Calculated properties

| Crystal | Symmetry | Method | Mass that the first step takes up as O2 [%] |
|---|---|---|---|
| SbAsS3 | P2_1/c | r2SCAN | 16.4 |
| HgSe2S4 | C2 | r2SCAN | 6.6 |